Simulation summary

crystal, system, method, remark, result
a-InGaZnO4 cooled at a rate of 270 × 10¹² K/s, "In atom (bonded to 4 O; 3.52 Å from the defect) at an O vacancy (charge 0; the missing O was bonded to 2 In, 1 Ga and 1 Zn; nearest metals Zn at 1.8 Å, In at 1.9 Å, In at 2.7 Å, Ga at 3.3 Å and Ga at 3.5 Å)", LAK on r2SCAN geometries, "such values missed their lab check, which had only other elements; a learned potential made the glass; includes a lasting rearrangement of the glass", nuclear quadrupole interaction constant C_Q(¹¹⁵In) -137 MHz
a-InGaZnO (In:Ga:Zn = 3:1:2), "In atom (bonded to 5 O at 2.06 to 2.37 Å), quenched, defect-free, sample ID 5", r2SCAN with semicore states, "such values missed their lab check, which had only other elements; a learned potential made the glass", nuclear quadrupole interaction constant C_Q(¹¹⁵In) -187 MHz
amorphous ternary oxide containing indium and gallium in a mole ratio of 3 to 1, "In atom (bonded to 5 O; to 6 O without the defect; 2.45 Å from the defect) at an O vacancy (charge +2; the missing O was bonded to 2 In and 1 Ga; nearest metals In at 2.4 Å, In at 2.5 Å, Ga at 3.0 Å, In at 3.2 Å and Ga at 3.4 Å)", r2SCAN meta-GGA, "such values missed their lab check, which had only other elements; a learned potential made the glass", nuclear quadrupole interaction constant C_Q(¹¹⁵In) 238 MHz; ηQ 0.65
a-InGaZnO (In:Ga:Zn = 4:2:3), "In atom (with a share of the trapped electrons; neighbours O at 2.11, 2.13, 2.14, 2.22 and 2.39 Å; nearest metal In at 2.99 Å; 2.27 Å from the defect) at an O vacancy (charge 0; the missing O was bonded to 3 In and 1 Zn; nearest metals In at 1.9 Å, In at 2.2 Å, Zn at 2.3 Å, In at 2.3 Å and Zn at 3.2 Å)", LAK on r2SCAN geometries, "such values missed their lab check, which had only other elements; a learned potential made the glass; it may ionize in a larger cell; the sign means little, as η is near 1", nuclear quadrupole interaction constant C_Q(¹¹⁵In) 103 MHz; ηQ 0.70
amorphous In-Ga-Zn oxide (In:Ga:Zn = 3:1:1), "In atom (with a share of the trapped electrons; neighbours O at 2.10, 2.16, 2.27 and 2.47 Å; nearest metal Zn at 2.61 Å; 3.24 Å from the defect) at interstitial H (charge -1; as a hydroxyl; nearest metals In at 2.7 Å, In at 2.8 Å, In at 2.9 Å, In at 3.0 Å and Zn at 3.1 Å)", r2SCAN meta-GGA, "such values missed their lab check, which had only other elements; a learned potential made the glass; metals trap two of the electrons, and in HSE06 such forms are almost never as stable as charge +1; includes a lasting rearrangement of the glass", nuclear quadrupole interaction constant C_Q(¹¹⁵In) -403 MHz; ηQ 0.17
a-InGaZnO (In:Ga:Zn = 5:1:6), "In atom (bonded to 4 O at 2.03 to 2.10 Å), quenched, defect-free, sample ID 2", LAK on r2SCAN geometries, "such values missed their lab check, which had only other elements; a learned potential made the glass", nuclear quadrupole interaction constant C_Q(¹¹⁵In) -173 MHz
a-InGaZnO (In:Ga:Zn = 2:1:1), "In atom (bonded to 6 O at 2.08 to 2.24 Å), quenched, defect-free, sample ID 1", r2SCAN with semicore states, "such values missed their lab check, which had only other elements; a learned potential made the glass", nuclear quadrupole interaction constant C_Q(¹¹⁵In) 220 MHz
a-InGaZnO (In:Ga:Zn = 10:1:1), "In atom (bonded to 4 O; 3.05 Å from the defect) at an O vacancy holding one H (charge -1; as H on metal; the missing O was bonded to 3 In; nearest metals In at 2.1 Å, In at 2.1 Å, In at 3.1 Å, In at 3.6 Å and Ga at 3.7 Å)", r2SCAN meta-GGA, "such values missed their lab check, which had only other elements; a learned potential made the glass; it may ionize in a larger cell; metals trap two of the electrons, and in HSE06 such forms are almost never as stable as charge +1; includes a lasting rearrangement of the glass", nuclear quadrupole interaction constant C_Q(¹¹⁵In) 263 MHz; ηQ 0.36
amorphous In-Ga-Zn oxide (In:Ga:Zn = 4:1:1), "In atom (bonded to 5 O; 3.00 Å from the defect) at an O vacancy holding one H (charge -1; as H on metal; the missing O was bonded to 4 In; nearest metals Ga at 1.7 Å, In at 1.7 Å, In at 1.8 Å, In at 3.2 Å and Zn at 3.6 Å)", LAK on r2SCAN geometries, "such values missed their lab check, which had only other elements; a learned potential made the glass; it may ionize in a larger cell; metals trap two of the electrons, and in HSE06 such forms are almost never as stable as charge +1; the sign means little, as η is near 1", nuclear quadrupole interaction constant C_Q(¹¹⁵In) -376 MHz
a-InGaZnO (In:Ga:Zn = 2:1:2), "In atom (bonded to 5 O and 1 H; to 6 O without the defect; 2.18 Å from the defect) at an O vacancy holding one H (charge +1; as H on metal; the missing O was bonded to 1 In, 1 Ga and 1 Zn; nearest metals Ga at 1.8 Å, Zn at 1.9 Å, In at 2.2 Å, In at 3.5 Å and Ga at 3.5 Å)", LAK on r2SCAN geometries, "such values missed their lab check, which had only other elements; a learned potential made the glass", nuclear quadrupole interaction constant C_Q(¹¹⁵In) -238 MHz
amorphous ternary oxide containing indium and gallium in a mole ratio of 1 to 5, "In atom (bonded to 5 O; 3.50 Å from the defect) at an O vacancy (charge 0; the missing O was bonded to 4 Ga; nearest metals Ga at 1.3 Å, Ga at 1.6 Å, Ga at 2.3 Å, Ga at 2.3 Å and Ga at 3.4 Å)", LAK on r2SCAN geometries, "such values missed their lab check, which had only other elements; a learned potential made the glass", nuclear quadrupole interaction constant C_Q(¹¹⁵In) 314 MHz
a-InGaZnO (In:Ga:Zn = 2:2:1), "In atom (bonded to 5 O; to 6 O without the defect; 3.60 Å from the defect) at interstitial H (charge +1; as a hydroxyl; nearest metals In at 2.4 Å, In at 2.6 Å, Ga at 2.7 Å, In at 3.1 Å and In at 3.3 Å)", r2SCAN meta-GGA, "such values missed their lab check, which had only other elements; a learned potential made the glass; includes a lasting rearrangement of the glass; the sign means little, as η is near 1", nuclear quadrupole interaction constant C_Q(¹¹⁵In) 254 MHz; ηQ 0.96
amorphous ternary oxide containing indium and gallium in a mole ratio of 2 to 1, "In atom (bonded to 4 O; 3.22 Å from the defect) at an O vacancy holding one H (charge +1; as H on metal; the missing O was bonded to 3 In and 1 Ga; nearest metals In at 2.1 Å, Ga at 2.1 Å, In at 2.4 Å, In at 2.6 Å and In at 3.3 Å)", HSE06 on r2SCAN geometries, "such values missed their lab check, which had only other elements; a learned potential made the glass", nuclear quadrupole interaction constant C_Q(¹¹⁵In) 117 MHz
In2O3 (amorphous), "In atom (with a share of the trapped electrons; neighbours O at 2.13, 2.19, 2.28 and 2.61 Å; nearest metal In at 3.04 Å; 1.51 Å from the defect) at an O vacancy (charge 0; the missing O was bonded to 3 In; nearest metals In at 1.5 Å, In at 1.8 Å, In at 3.0 Å, In at 3.6 Å and In at 3.7 Å)", r2SCAN meta-GGA, "such values missed their lab check, which had only other elements; a learned potential made the glass", nuclear quadrupole interaction constant C_Q(¹¹⁵In) -233 MHz; ηQ 0.43
a-InGaZnO (In:Ga:Zn = 1:2:1), "In atom (bonded to 6 O at 2.06 to 2.61 Å), quenched, defect-free, sample ID 1", r2SCAN with semicore states, "such values missed their lab check, which had only other elements; a learned potential made the glass", nuclear quadrupole interaction constant C_Q(¹¹⁵In) 248 MHz
amorphous ternary oxide containing indium and gallium in a mole ratio of 1 to 1, "In atom (bonded to 5 O; 3.85 Å from the defect) at interstitial H (charge -1; as H on metal; nearest metals Ga at 1.6 Å, Ga at 2.0 Å, Ga at 2.8 Å, In at 3.2 Å and In at 3.2 Å)", HSE06 on r2SCAN geometries, "such values missed their lab check, which had only other elements; a learned potential made the glass; usually not the lowest form at this charge", nuclear quadrupole interaction constant C_Q(¹¹⁵In) 351 MHz